a-InGaZnO (In:Ga:Zn = 3:1:2), O atom (bonded to 1 In, 1 Ga and 1 Zn; 2.89 Å from the defect) at an O vacancy holding one H (charge +1; as H on metal; the missing O was bonded to 3 In and 1 Ga; nearest metals Ga at 1.9 Å, In at 2.2 Å, In at 2.3 Å, In at 2.7 Å and Zn at 3.0 Å) by r²SCAN (remark: not checked against measurements; a learned potential made the glass; without the cell's charged background, about 0.2 eV higher per unit of positive charge; with the core hole its sign may differ) -> initial-state ΔBE(O 1s) vs. the O mean in the defect-free film 0.02 eV, defect-induced initial-state shift in the O 1s binding energy of the same atom 0.12 eV
a-InGaZnO (In:Ga:Zn = 5:1:3), O atom (bonded to 3 In and 1 Zn; 2.76 Å from the defect) at an O vacancy with one H 2.5 Å away (charge -1; as H on metal; the missing O was bonded to 3 In and 1 Zn; the metals nearest to the vacant site are In at 1.6 Å, In at 1.8 Å, Zn at 2.7 Å, In at 2.7 Å and In at 3.3 Å) by r²SCAN (remark: not checked against measurements; a learned potential made the glass; metals trap two of the electrons, and in HSE06 such forms are almost never as stable as charge +1; without the cell's charged background, about 0.2 eV higher per unit of positive charge; with the core hole its sign may differ) -> initial-state ΔBE(O 1s) vs. the O mean in the defect-free film 0.17 eV, defect-induced initial-state shift in the O 1s binding energy of the same atom 0.06 eV
amorphous In-Zn-O with In:Zn = 5:1, O atom (bonded to 4 In; 2.80 Å from the defect) at an O vacancy holding one H (charge +1; as H on metal; the missing O was bonded to 2 In and 1 Zn; nearest metals Zn at 1.9 Å, In at 2.2 Å, In at 2.5 Å, Zn at 3.2 Å and In at 3.2 Å) by r²SCAN (remark: not checked against measurements; a learned potential made the glass; without the cell's charged background, about 0.2 eV higher per unit of positive charge; with the core hole its sign may differ) -> initial-state ΔBE(O 1s) vs. the O mean in the defect-free film 0.16 eV, defect-induced initial-state shift in the O 1s binding energy of the same atom 0.15 eV
amorphous Ga-Zn-O with Ga:Zn = 5:1, O atom (bonded to 3 Ga; 2.78 Å from the defect) at an O vacancy (charge +2; the missing O was bonded to 3 Ga; nearest metals Ga at 2.2 Å, Ga at 2.5 Å, Ga at 2.6 Å, Ga at 3.1 Å and Zn at 3.1 Å) by r²SCAN (remark: not checked against measurements; a learned potential made the glass; without the cell's charged background, about 0.2 eV higher per unit of positive charge; with the core hole its sign may differ) -> initial-state ΔBE(O 1s) vs. the O mean in the defect-free film 0.62 eV, defect-induced initial-state shift in the O 1s binding energy of the same atom 0.41 eV